First-principles data

Formula	Space group	Case	Functional	Result
KNa4CuO2Se	P4/mmm	-1.5% uniaxial strain along [001]	r2SCAN	static dielectric constant 7.3
SnSi₂	I4₁/amd	biaxial ε_∥ = -0.8%, (110) plane	AM05	volume per atom 24.2 Å³/atom